Calculated properties

- Ac4SbS3 (C2/m): r2SCAN ρ 7.53 g/cc, cohesive energy 5.26 eV per atom, total density of states (TDOS) at E_F 0.439 per eV per atom